{"compound": "P-3m1 Rb2PtC2(10-10) on P42/nmc ZrO2(100)", "method": "r²SCAN+rVV10", "work of separation [J/m²]": 0.62, "shortest distance across [Å]": 2.69, "interface dipole [eV]": -1.92}